First-principles data

CrFCl2 (Immm) (+2% biaxial strain parallel to (001), zero out-of-plane strain) was studied in SCAN (remark: doubtful), where its electron effective mass equals 1.24 mₑ.